Q: What does GW (G₀W₀@r2SCAN) give for a (112̄0)-oriented surface of wurtzite magnesium monosulfide (space group P6₃mc, hexagonal) (10.1 Å thick)?
A: The theoretical minimum direct band gap is 5.800 eV.

Q: What does r²SCAN give for the (010) surface of CdZn3S3Se (space group Cm) (5.9 Å film)?
A: The theoretical minimum direct band gap is 2.840 eV.

Task: estimate the HSE06+D3 result for a freestanding sheet of ZrS₂ (zirconium disulphide) (space group R3̄m, rhombohedral) (4-layer-thick film).
Answer: theoretical minimum direct band gap 2.582 eV

Task: estimate the GGA-PBEsol result for a (001)-oriented surface of Ra₂ZrO₄ (space group I4/mmm, tetragonal) (13.8 Å thick).
Answer: theoretical minimum direct band gap 2.891 eV

Task: estimate the r2SCAN+SOC result for a (100)-oriented surface of MgGaNO (space group Pca2₁, orthorhombic) (11.2 Å thick).
Answer: theoretical minimum direct band gap 2.213 eV

Q: What does GGA-PBEsol give for a (100)-oriented surface of Hg₃ZnTe₄ (space group I4̄2m, tetragonal) (6.4 Å thick) (remark: doubtful: the cells may differ in a second way, such as a distortion that only some of them made, so their differences needn't come from the stated change)?
A: The theoretical minimum direct band gap is 1.125 eV.

Q: What does LDA give for Sc₂InN₃ (space group P4/nmm, tetragonal)?
A: The theoretical minimum direct band gap is 0.152 eV.

Task: estimate the LDA result for a sheet of MgAl2Se4 (space group R-3m) (2 layers).
Answer: theoretical minimum direct band gap 1.184 eV

Q: What does LDA give for the (100) surface of Cs2PtF4Cl2 (space group I4/mmm) (10.4 Å film)?
A: The theoretical minimum direct band gap is 1.966 eV.

Q: What does LDA give for the (110) surface of InAlAsSb (space group Pmn21) (3.7 Å film)?
A: The theoretical minimum direct band gap is 1.759 eV.

Q: What does LDA give for a (112̄0)-oriented surface of LiLuTe₂ (space group R3̄m, rhombohedral) (10.5 Å thick)?
A: The theoretical minimum direct band gap is 0.926 eV.

Q: What does HISS give for YbZn₂As₂ (space group P3̄m1, trigonal) (remark: doubtful)?
A: The theoretical minimum direct band gap is 1.159 eV.

Task: estimate the HSE12s result for the (100) surface of Li4OBr2 (space group I4/mmm) (3.9 Å film).
Answer: theoretical minimum direct band gap 5.421 eV

Task: estimate the r2SCAN+rVV10 result for a (100)-oriented surface of CaCu₂GeS₄ (space group I4̄2m, tetragonal) (8.7 Å thick).
Answer: theoretical minimum direct band gap 1.369 eV

Q: What does HSE give for a (010)-oriented surface of ScWN₃ (space group P2₁/m, monoclinic) (5.2 Å thick)?
A: The theoretical minimum direct band gap is 2.187 eV.

Task: estimate the rMS-RPBEl result for a (100)-oriented surface of NaLiTe (space group P4/nmm, tetragonal) (6.7 Å thick).
Answer: theoretical minimum direct band gap 2.291 eV

Task: estimate the HSE result for a (010)-oriented surface of Sr₂AlGeAs (space group P2₁/m, monoclinic) (12.8 Å thick).
Answer: theoretical minimum direct band gap 0.666 eV

Q: What does LDA give for a (010)-oriented surface of ScIn₂N₃ (space group Immm, orthorhombic) (7.0 Å thick)?
A: The theoretical minimum direct band gap is 0.602 eV.

Task: estimate the HSE result for a (010) thin film of GaAlN₂ (thickness ≈ 8 Å, B substituted for the outermost Ga).
Answer: theoretical minimum direct band gap 2.446 eV

Task: estimate the r2SCAN+D3(BJ) result for a (010)-oriented surface of La₃ScO₆ (space group Amm2, orthorhombic) (9.3 Å thick).
Answer: theoretical minimum direct band gap 3.286 eV

Q: What does HISS give for a (100)-oriented surface of MgHg₄SeTe₄ (space group Imm2, orthorhombic) (9.1 Å thick)?
A: The theoretical minimum direct band gap is 1.720 eV.

Q: What does HSE give for a (101̄0)-oriented surface of Sr₂CdO₃ (space group P3̄m1, trigonal) (6.1 Å thick) (remark: doubtful: the cells may differ in a second way, such as a distortion that only some of them made, so their differences needn't come from the stated change)?
A: The theoretical minimum direct band gap is 2.856 eV.

Q: What does HISS give for a (100)-oriented surface of Mg₃ZnO₄ (space group P4/nmm, tetragonal) (4.5 Å thick)?
A: The theoretical minimum direct band gap is 2.459 eV.

Q: What does HSE12s+SOC give for a (100)-oriented surface of Cs₂ZnSnTe₄ (space group I4̄2m, tetragonal) (4.5 Å thick)?
A: The theoretical minimum direct band gap is 2.205 eV.

Task: estimate the BEEF-vdW result for a (112̄0)-oriented surface of Al₂PSb (space group R3m, rhombohedral) (4.1 Å thick).
Answer: theoretical minimum direct band gap 1.934 eV

Task: estimate the GW (G₀W₀@r2SCAN) result for a freestanding sheet of Sb₄STe₅ (space group Cm, monoclinic) (1 layer thick).
Answer: theoretical minimum direct band gap 1.300 eV

Q: What does PBEsol+SOC give for a (110)-oriented surface of K₂Pd₃Te₄ (space group Fmmm, orthorhombic) (11.4 Å thick) (remark: doubtful: the gap is so narrow that the bands may be crossed or inverted)?
A: The theoretical minimum direct band gap is 0.101 eV.

Q: What does HSE give for a (112̄0)-oriented surface of CdZn₄SeTe₄ (space group R3m, rhombohedral) (8.6 Å thick)?
A: The theoretical minimum direct band gap is 2.491 eV.

Task: estimate the HISS result for a (100)-oriented surface of Na₂PdSe₂ (space group Cmc2₁, orthorhombic) (3.7 Å thick).
Answer: theoretical minimum direct band gap 2.332 eV

Q: What does HISS give for SnGeS₂Se₂ (space group P2₁/m, monoclinic)?
A: The theoretical minimum direct band gap is 1.339 eV and the reciprocal of the direction-averaged inverse hole effective mass is 0.560 m_e.

Task: estimate the HSE12s result for the (11-20) surface of ZnIn4P4S (space group R3m) (8.2 Å film).
Answer: theoretical minimum direct band gap 1.991 eV

Q: What does HSE give for a (100)-oriented surface of InGa₄As₂Sb₃ (space group I4̄m2, tetragonal) (4.3 Å thick)?
A: The theoretical minimum direct band gap is 1.136 eV.